Calculated properties

r2SCAN+rVV10 run on supported 2-atom Ru cluster on hydroxylated m-HfO2(-111) bearing 2.3 terminal and 2.3 bridging OH groups per square nanometre, most stable flat-lying geometry finished: d_min(Ru-Ru) in the cluster = 2.16 angstrom, nearest-neighbour distance to surface O = 2.01 angstrom, Bader net charge on the supported cluster (positive = electron-deficient) = 0.19 e, net spin magnetization of the cluster by Hirshfeld partitioning = 2.0 μ_B, adhesion energy from a single-point free-cluster reference at the supported geometry (positive if bound) = 3.24 eV
r2SCAN+rVV10//rev-vdW-DF2 run on reaction Rh(cod)(Cp)* + O* → Rh(Cp)* + cyclo[CH(O)CH2CH2CHCHCH2CH2CH]* on Rh(100), cod: 1,5-cyclooctadiene (remark: this method puts whole depositions too far uphill) finished: reaction energy relative to isolated adsorbed species, without coadsorbate interactions = -1.63 eV
LAK on r2SCAN geometries run on amorphous In-Ga-Zn oxide (In:Ga:Zn = 2:1:3), O atom (bonded to 3 In and 1 Zn; 3.75 Å from the defect) at interstitial H (charge -1; as a hydroxyl; nearest metals Zn at 2.4 Å, Ga at 2.4 Å, In at 2.6 Å, In at 2.8 Å and Zn at 3.0 Å) (remark: such values missed their lab check; a learned potential made the glass; metals trap two of the electrons, and in HSE06 such forms are almost never as stable as charge +1) finished: ¹⁷O quadrupolar coupling constant C_Q = 2.55 MHz
rev-vdW-DF2 run on hydroxylated (101) face of α-cristobalite SiO2 with 4.9 OH nm⁻² present as single silanols, band of the O-H stretch of hydrogen-bonded OH bonded to Si (one mode per cell) at the reacting site after the step O-MoOCl3* + NH3 → O-MoOCl2(NH2)* + HCl (earlier: MoOCl4 binds at O-H and loses Cl as HCl), 1.6 nm² supercell (remark: not checked against measurements; the product may have lower forms) finished: IR intensity per cell from the dynamic dipole normal to the surface = 310 km/mol
DFT-r2SCAN run on niobium metal (Nb) (space group Im-3m), (112)[11-1] shear loading, all other σij = 0 (remark: the structure may change to another form before the highest stress) finished: E_strain at shear strain γ = 8.8% = 11.5 meV per atom, E_strain at shear strain γ = 10.5% = 16.5 meV per atom, E_strain at shear strain γ = 14% = 31.8 meV per atom, E_strain at shear strain γ = 17.5% = 54.3 meV per atom, E_strain at shear strain γ = 21% = 83.4 meV per atom, E_strain at shear strain γ = 24.5% = 118.8 meV per atom
LAK on r2SCAN geometries run on rutile GeO2 (P42/mnm) with Ti/(Ti+Ge) = 6.25% (2.2×10²¹ cm⁻³), without spin-orbit coupling, periodic arrangement of neutral dopant atoms, undoped bulk r2SCAN cell dimensions (remark: not checked against measurements) finished: v_doped/v_undoped (conduction band velocity, supercell folding corrected, at the filling level for one electron per dopant) = 0.99, retained spectral weight (unfolded conduction band, at the level for 1 electron/dopant) = 89 %, titanium admixture in the conduction band at the level reached if each dopant gave one electron = 2.6 %, percentage contribution of the replaced atom to the undoped conduction band, at the level it would fill to if each dopant gave one electron = 3.4 %
DD-r2SCAN run on ordered Hf0.5Zr0.5O2 (space group Pc), H–Al complex (H_i–Al_Zr), spin state with total moment 1 μB for defect charge +1 and 0 μB for defect charge 0 (remark: the same atoms are lower as another defect; the host itself traps this carrier about as well) finished: trap level Et − Ev (0/+) = 0.89 eV, trap depth Ec − Et (0/+) = 5.44 eV
RPBE ΔSCF on r2SCAN+rVV10 geometries run on clean W(110), N atom (in CH3N; bonded to C, and to 3 W of the surface) of the adsorbed product of the step NMe2* → NMe* + CH3* (earlier: NMe2 is adsorbed alone), 0.88 nm⁻² coverage (remark: its lab check passed, but had no case like this; the product may have lower forms) finished: binding energy of the N 1s photoemission line (zero at the Fermi level, calibrated using one measured line) = 397.58 eV
DFT-HSE06 run on 4H-silicon carbide, Ge–Al complex (Ge_Si–Al_Si), 4H polytype, charge 0, spin 1/2, on the hexagonal site of Si and the hexagonal site of Si, about C1 symmetry, nucleus: Ge with 4 C at 1.95 to 1.98 Å, part of the defect, 4.84 Å from the atom with the most spin (remark: probably depends on the cell's size; the isotropic part lacks core polarization) finished: isotropic ⁷³Ge hyperfine constant = 11.7 MHz, anisotropic ⁷³Ge hyperfine coupling constant b (A∥ = a + 2b) = -1.86 MHz
r2SCAN+rVV10//rev-vdW-DF2 run on reaction Ir(C2H4)2(Cp)* → Ir(C2H4)(Cp)* + C2H4* on Ir(211) (remark: the same calculation in rev-vdW-DF2 missed its lab check; an adsorbate's ring lies on the surface, and has nearly left its metal; it probably has a faster way to split; only an estimate, as no saddle converged; further bonds break past the saddle) finished: forward barrier Ea,fwd, referenced to the adsorbed reactant = 0.26 eV
r2SCAN+rVV10 on rescaled rev-vdW-DF2 geometries run on outward diffusion of O at the Si/Ti-terminated Ti5Si3(0001) surface, the most weakly bound atom of an adsorbed layer of 4.2 O atoms/nm² (2 per cell), with the others left on the surface, from its most stable site 2.15 to 4.3 Å deep to that up to 2.15 Å deep (remark: not checked against measurements; the slab may have a lower magnetic state; run without spin, though it may be magnetic) finished: overall barrier height excluding zero-point energy = 3.18 eV
collision-limit rate theory on CCSD(T)//ωB97X-D3(BJ) run on the gas-phase ligand exchange HfH2Cl2 + AlH3 → HfH3Cl + AlH2Cl (remark: not checked against measurements; no saddle was found, and the real rate may be far lower; the pair may be trapped as a complex) finished: upper bound on log10(k∞/cm³ molecule⁻¹ s⁻¹) at 100 °C = -17.2, upper bound on log10(k∞/cm³ molecule⁻¹ s⁻¹) at 200 °C = -15.4, upper bound on log10(k∞/cm³ molecule⁻¹ s⁻¹) at 300 °C = -14.2, upper bound on log10(k∞/cm³ molecule⁻¹ s⁻¹) at 400 °C = -13.3
r2SCAN ΔSCF on r2SCAN+rVV10 geometries run on hydroxylated monoclinic ZrO2(-111), with 4.5 bridging OH per nm², surface Zr atom (bonded to 6 O, and to N of the adsorbate; 1.3 Å below the adsorbate-free surface's top heavy atom) beside intact adsorbed benzotriazole, coverage 0.75 per nm² (remark: its lab check passed, but had no case like this; at best metastable, as a reacted form is lower; a bond of the surface opens; less sure for a transition metal in a compound) finished: zirconium 3d5/2 core-electron binding energy shift (ΔCEBE) from the same level in the substrate = 0.23 eV, initial-state contribution to the Zr 3d5/2 core-level shift relative to the substrate peak = 0.20 eV, final-state (screening) contribution to the Zr 3d5/2 binding energy shift from the substrate line = 0.03 eV
PBEsol on r2SCAN geometries run on titanium silicocarbide (Ti3SiC2) (space group P6_3/mmc), Be atom occupying a Ti lattice site (Be_Ti), lowest-energy inequivalent site (remark: not checked against measurements) finished: dissolution energy of Be with elemental bulk Be and Ti as reference states = 3.04 eV
r2SCAN+rVV10//rev-vdW-DF2 run on H2* → 2 H* on the Si-terminated (112) surface of tetragonal WSi2 with 9.6 preadsorbed H atoms per nm², 1.24 nm² surface supercell (remark: the same calculation in rev-vdW-DF2 missed its lab check on clean surfaces' barriers) finished: forward barrier Ea,fwd, referenced to the adsorbed reactant = 1.41 eV, ETS relative to the gas-phase reactant = 1.34 eV, transition-state energy relative to that on the clean surface, both referenced to the gas phase = 0.79 eV
DFT-r2SCAN run on surface obtained by adding 1.2 Br atoms per nm² to bare Al(111), recoil ejection of Br from the surface, primary knock-on atom Br in the topmost position, 1 Br–Al bond to the slab, directed along the normal toward vacuum, 0.83 nm² cell, 0 K finished: initial length of the Br–Al bond to the surface = 2.37 angstrom, q_Bader of the kicked Br (before the kick) = -0.78 e, average Bader charge on the bonded Al neighbours prior to recoil = 0.74 e
HSE06-D3//r2SCAN+rVV10 run on adsorbed F2 on rutile SnO2(110) after fluorination to 4.7 terminal plus 4.7 bridging F per nm², adsorbed as the whole molecule, 0.78 per square nanometre (remark: not checked against measurements; depends on the slab's thickness) finished: adsorbate binding energy Eb (more negative = stronger binding) = -0.09 eV
RPBE run on rock-salt zirconium mononitride (space group Fm-3m), vacancy-mediated Ag diffusion on the Zr sublattice, path: the lowest for long-range travel (remark: not checked against measurements) finished: migration energy = 3.10 eV
ωB97M-V//r2SCAN+rVV10 run on clean GaN(11-20) surface, reaction Mg(C5H5)2(g) → MgC5H5* + C5H5* (dissociative adsorption; MgC5H5 goes to the Ga atom and C5H5 to the N atom) at two top atoms that face each other across a trough (bare Ga and bare N), surface cell area 1.14 nm² (remark: r2SCAN+rVV10 missed its lab check on barriers; a higher saddle may lie on the way; a lower path may exist; crowded by its periodic images; one fragment hasn't reached its own site; the saddle covers only a later part of the step; the saddle covers only part of the step) finished: reverse barrier height Eb,rev = 1.90 eV
PBEsol on rescaled r2SCAN geometries run on elemental silver (Ag) (space group Fm-3m), unsupported (111) film with a thickness of 0.71 nm, made, thickness: 3 atomic layers, adsorbate: N (ordered, top side only), coverage: 6.9 atoms/nm² (remark: not checked against measurements) finished: [E(slab + n N) − E(slab) − (n/2) E(N2)]/n without ZPE = 2.96 eV
DFT-r2SCAN run on amorphous InGaZnO4 of low density (5.53 g/cm³), O atom (bonded to 4 Zn; to 5 Zn without the defect; 3.41 Å from the defect) at an O vacancy (charge +2; the missing O was bonded to 1 In, 1 Ga and 2 Zn; nearest metals Zn at 1.5 Å, Ga at 2.3 Å, In at 2.4 Å, Ga at 3.2 Å and Zn at 3.3 Å) (remark: not checked against measurements; a learned potential made the glass; without the cell's charged background, about 0.2 eV higher per unit of positive charge; with the core hole its sign may differ) finished: initial-state contribution to the O 1s binding energy shift from the average over O atoms in the defect-free film = 0.22 eV, change in the atom's initial-state O 1s binding energy on introducing the defect = -0.17 eV
RPBE ΔSCF on r2SCAN+rVV10 geometries run on clean, distorted cubic TaN(100) surface, O atom (bonded to C and Ti, and to Ta of the surface; one of 4 alike) of intact adsorbed Ti(OiPr)4, 0.65 nm⁻² coverage (remark: not checked against measurements; the thin slab distorts; the surface is metastable, as it has a lower form; the slab is probably too thin, so it may be 0.4 eV off; the hole is probably overscreened in this small cell) finished: core-level O 1s binding-energy shift (relative to O bonded to C and Ti in gaseous Ti(OiPr)4, after adding the adsorbate-free surface's work function) = -0.91 eV
DFT-r2SCAN run on amorphous Ga2O3, O atom (bonded to 3 Ga; 3.64 Å from the defect) at interstitial H (charge +1; as a hydroxyl; nearest metals Ga at 2.4 Å, Ga at 2.4 Å, Ga at 2.8 Å, Ga at 3.0 Å and Ga at 3.3 Å) (remark: such values missed their lab check; a learned potential made the glass) finished: ¹⁷O quadrupolar coupling constant C_Q = 6.76 MHz, η (EFG) = 0.34
DFT-r2SCAN run on CoSi2 (space group Fm-3m), cleavage through a sheet of Pd on Co sites in the (111) plane, fluorite-type structure, 2.05 Pd per nm² or 1 per 4 primitive cells of the plane, neutral cell, cut between atomic planes 1.53 Å apart, with Si outermost on both sides finished: rigid decohesion energy at an opening of 0.25 Å = 0.394 J m-2, rigid decohesion energy at an opening of 0.45 Å = 0.951 J m-2, rigid decohesion energy at an opening of 0.65 Å = 1.506 J m-2, rigid decohesion energy at an opening of 0.9 Å = 2.098 J m-2, rigid decohesion energy at an opening of 1.4 Å = 2.815 J m-2, rigid decohesion energy at an opening of 2.2 Å = 3.115 J m-2
RPBE//r2SCAN+rVV10 run on (10-14) surface of MnCl2, reaction Mn* + 2 Cl* + THF(g) → Mn vacancy + MnCl2(THF)(g) at a top Mn atom (originally bonded to 5 Cl), surface unit cell of 1.58 nm² (remark: not checked against measurements) finished: overall energy of reaction per atom etched = 0.48 eV
DFT-r2SCAN run on WC (space group P-6m2), WC-type structure, under a constant hydrostatic pressure of 4 GPa, in shear on (0001) along [1-100], other stresses relaxed, stress and strain counted from the hydrostatic state finished: change in volume when sheared to 1.4% strain = 0.0 %, change in volume when sheared to 3.5% strain = 0.1 %, change in volume when sheared to 7% strain = 0.4 %, change in volume when sheared to 10.5% strain = 0.8 %, change in volume when sheared to 12.2% strain = 1.1 %, change in volume when sheared to 14% strain = 1.4 %
rev-vdW-DF2 run on 4L GaSe (AbbA BccB CaaC BccB stacking), stacking sequence read from the bottom up, capital letters denote anions (remark: not checked against measurements; sensitive to the choice of valence shells) finished: layer-layer binding energy per vdW interface = 15.65 meV/Å²
r2SCAN+rVV10 run on clean InN(10-10), reaction Ga(CH3)3(g) → Ga(CH3)2* + CH3* (dissociative adsorption; Ga(CH3)2 goes to the N atom and CH3 to the In atom) at two top atoms that face each other across a trough (bare In and bare N), 1.61 nm² cell (remark: not checked against measurements) finished: precursor-state adsorption energy before reaction (negative = bound) = -1.94 eV, product energy referenced to the separated reactants = -2.13 eV
RPBE on rescaled r2SCAN geometries run on Cu2Al3 (space group P-3m1), free-standing 1.22 nm diameter [0001] nanowire, 40 atoms per repeat, as Al24Cu16 (remark: this method missed its lab check on elements' work functions) finished: WF = 4.31 eV
DFT-HSE06 run on Al2O3/Al0.25Ga0.75N(0001) with N_O near the interface, a-Al2O3/Al0.25Ga0.75N(0001) (Ga face) interface 1, site in the a-Al2O3 0.7 Å from the interface, 2 Al + 1 Ga neighbours (remark: one site in one model) finished: total spin moment in charge state 0 = 1 μ_B, shortest bond length of the N atom, to Ga, charge state 0 = 1.846 angstrom, IAO-based partial atomic charge on N at total charge 0 = -0.69 e, Hirshfeld spin moment of the N atom carrying the most spin, charge state 0 = 0.73 μ_B
DFT-r2SCAN run on zirconium disilicide (ZrSi2) (space group Cmcm), Nb impurity, element-rich limits at μi = μi(pure element) or where a vacancy formation energy reaches zero, other compounds neglected (remark: this method missed its lab check) finished: equilibrium activation energy Q for diffusion via Zr vacancies in the Zr-rich limit, measured from its lowest-energy site = 8.32 eV, Si-rich equilibrium activation enthalpy of diffusion via V_Zr, with its most stable site as the zero of energy = 6.68 eV
HSE06 ΔSCF on r2SCAN geometries run on hafnon (hafnium orthosilicate), Ti–Al complex (Ti_Hf–Al_Si), charge -1, atom: Ti with 8 O at 1.89 to 2.29 Å, part of the defect (remark: such values missed their lab check, which had only other elements) finished: Ti 2p BE shift referenced to the titanium-on-hafnium defect with charge 0 = -0.53 eV